- CsCl-type RhAl: DFT (r2SCAN) average Bader volume of Rh 21.4 Å^3, average Bader volume of Al 5.0 Å^3
- Y4NiTe in Pnma: DFT (r2SCAN) average Bader volume of Y 21.3 Å^3, average Bader volume of Ni 32.4 Å^3, average Bader volume of Te 39.9 Å^3
- YMgAu2 in Fm-3m: DFT (r2SCAN) average Bader volume of Y 14.5 Å^3, average Bader volume of Mg 6.6 Å^3, average Bader volume of Au 30.5 Å^3
- ScMg2Au in F-43m, no. 216: DFT (r2SCAN) average Bader volume of Sc 12.9 Å^3, average Bader volume of Mg 8.4 Å^3, average Bader volume of Au 46.9 Å^3